Calculated properties

With r2SCAN meta-GGA, we obtain for a neutral Si interstitial in Hf$_2$ZrNi$_4$Si$_4$ in C2/m, no. 12 (pure-element reservoirs, 33-atom supercell) a formation energy E$_f$ of 2.90 eV. Calculations on a neutral Au-on-Y antisite in YAuBi2 in P4/mmm (32-atom cell, from the pure elements) with r²SCAN+SOC yield a formation energy E$_f$ of 2.83 eV. Calculations on a neutral Li interstitial in Li$_2$SrAsH in Cmcm, no. 63 (pure-element reservoirs, 40-atom supercell) with HSE06 hybrid DFT (remark: doubtful: it includes the strain energy of another functional's geometry) yield a formation energy E$_f$ of 1.94 eV. With SCAN, we obtain for a neutral Sn monovacancy in MnSn$_2$SbO$_8$ in Cmmm, no. 65 (pure-element reservoirs, 24-atom supercell) (remark: doubtful: it includes the strain energy of another functional's geometry) a formation energy E$_f$ of 9.09 eV. Calculations on a neutral O interstitial in RbHgTlCl$_6$ in P312, no. 149 (pure-element reservoirs, 27-atom supercell) with DFT (PBEsol) yield a formation energy E$_f$ of 0.54 eV. Calculations on a neutral N monovacancy (site 6 of 6) in TaW$_3$Mo$_2$N$_6$ in P3m1, no. 156 (pure-element reservoirs, 48-atom supercell) with HSE06 hybrid DFT (remark: doubtful: it includes the strain energy of another functional's geometry) yield a formation energy E$_f$ of 1.08 eV. Calculations on a neutral Pt monovacancy in La$_3$Pt$_2$NiZn$_3$ in P$\bar{6}$2m, no. 189 (pure-element reservoirs, 27-atom supercell) with MACE-MPA-0 (machine-learned potential) yield a formation energy E$_f$ of 2.32 eV. Calculations on a neutral Al-on-Ag antisite defect (next to 6 Ag, 1 Al and 7 Mg) in Mg$_3$Ag$_4$Al in R$\bar{3}$m, no. 166 (pure-element reservoirs, 32-atom supercell) with HSE06 hybrid DFT (remark: doubtful: it includes the strain energy of another functional's geometry) yield a formation energy E$_f$ of 0.75 eV. Calculations on a neutral As-on-In antisite defect (next to 2 As and 2 P) in InAlPAs in Pmm2, no. 25 (pure-element reservoirs, 32-atom supercell) with r2SCAN meta-GGA yield a formation energy E$_f$ of 2.22 eV. With r²SCAN+rVV10, we obtain for a neutral At interstitial in LaNiO$_6$At in P312, no. 149 (pure-element reservoirs, 27-atom supercell) a formation energy E$_f$ of 4.35 eV. With r2SCAN meta-GGA, we obtain for a neutral N vacancy in AgNCO in R3m (32-atom cell, from the pure elements) (remark: doubtful: the cell's symmetry or starting geometry may have kept it from a lower structure) a formation energy E$_f$ of 1.97 eV. Calculations on a neutral Sn monovacancy in Pd$_5$CuSn$_2$ in Pbam, no. 55 (pure-element reservoirs, 32-atom supercell) with PET-MAD-S 1.6 (machine-learned potential) yield a formation energy E$_f$ of 2.30 eV.